Simulation summary

(101)-oriented alpha-cristobalite SiO2 with a silanol number of 4.9 OH/nm2 (all single silanols), reaction Sn-O-H* + Ti(OMe)4 → Sn-O-Ti(OMe)3* + MeOH (next cycle's ligand exchange; following O-H* + SnCl4 → O-SnCl3* + HCl and then O-SnCl3* + H2O → O-SnCl2(OH)* + HCl and then O-SnCl2(OH)* + H2O → O-SnCl(OH)2* + HCl and then O-SnCl(OH)2* + H2O → O-Sn(OH)3* + HCl; the grafted Sn is bonded to one O and one OH of the surface), calculated in a cell of 1.63 square nanometers | HSE06-D3(BJ)//r²SCAN+rVV10 (remark: r2SCAN+rVV10 missed its lab check on barriers; a lower path may exist; other bonds change too; the starting surface has a lower form) | activation energy from the adsorbed state 0.84 eV | transition-state energy relative to the separated reactants -1.05 eV | E(TS) − E(adsorbed products) 0.30 eV | effective activation barrier E_eff (maximum height of any state above any preceding state, desorption included) 1.50 eV